DFT results

Formula  Space group  Case  Functional  Remark  Result
Cr3Si-type Nb3Sb  -  -3.6% biaxial strain in the (001) plane, other dimensions held  CHGNet 0.3.0 (machine-learned potential)  -  lowest optical phonon at the zone centre (negative if imaginary) 88.73 cm⁻¹
monoclinic SnGeSi2O8  C2  -1.6% uniaxial strain along [100]  PBE+D3(BJ)  -  volume 13.7 Å³/atom
Ga4AsBi3  Amm2  -  SevenNet-l3i5 (machine-learned potential)  -  shear modulus (Hill average) 13.15 GPa; Young's modulus (Hill average) 34.92 GPa
trigonal La2O2Se  P-3m1  -2% biaxial strain in the (0001) plane  PET-OMat-S (machine-learned potential)  -  lowest optical phonon at the zone centre (negative if imaginary) 99.11 cm⁻¹
rutile-type WO2  -  -  r2SCAN meta-GGA  -  lowest optical phonon at the zone centre (negative if imaginary) 130.9 cm⁻¹
tetragonal GaInAl2N4  P4/mmm  at 8 GPa  DFT (PBEsol)  -  change in volume -3.299 %
cubic LiNi2Sn  Fm-3m  on the lattice of MnNi2Sn  DFT (PBE)  -  bulk modulus 98 GPa
trigonal GeSi2  P-3m1  +2% biaxial strain in the (0001) plane  DFT-LDA  without LO-TO splitting  top optical phonon 494 cm-1